{"formula": "SrPd2Sb2", "case": "(100) film, about 14 Å thick, with Pt for the outermost Pd", "xc": "HISS", "theoretical bandgap energy [eV]": 0.00}